| compound | symmetry | case | functional | remark | surface energy [J/m²] |
|---|---|---|---|---|---|
| Cd1 Hf4 Pt1(100) surface | C2/m | slab thickness = 5.6 Å | PET-OMat-S (machine-learned potential) | - | 2.20 |
| Hf1 N3 Ru1 Ti1(010) surface | Imm2 | slab thickness = 8.3 Å | GGA-PBEsol | - | 1.41 |
| Cd2 S2 Se1 Zn1(100) surface | Imm2 | slab thickness = 4.1 Å | GGA-PBEsol | - | 0.34 |
| C2 Si1 Ti1(112̄0) surface | P6₃mc | slab thickness = 8.1 Å | GGA-PBEsol | doubtful: it includes the strain energy of another functional's geometry | 2.24 |